Computed values

- alpha-germanium, (C(Ge) + In(Ge)) complex, defect charge -1, lattice constants taken from experiment: r2SCAN average net Bader charge of 3 germanium atoms at a distance of 2.6 Å from the defect centre 0.37 e, average net Bader charge of 3 germanium atoms at a distance of 3.3 Å from the defect centre -0.13 e, average net Bader charge of 5 germanium atoms at a distance of 4.0 Å from the defect centre -0.02 e, average net Bader charge of 5 germanium atoms at a distance of 4.3 Å from the defect centre -0.01 e, average net Bader charge of 3 germanium atoms at a distance of 4.7 Å from the defect centre -0.02 e